Calculated properties

Calculations on monoclinic BaPtIn [#12] with r2SCAN yield an interband imaginary permittivity ε″ at 3 eV of 6.9 and an interband imaginary permittivity ε″ at 5 eV of 5.0.
With r2SCAN, we obtain for tetragonal ordered SrGa1.5Al2.5 [#115] a distance between the nearest gallium and aluminum atoms of 2.56 Å, a Ga–Ga nearest-neighbor distance of 2.64 Å, an Al–Al nearest-neighbor distance of 2.67 Å and a distance between the nearest strontium and gallium atoms of 3.37 Å.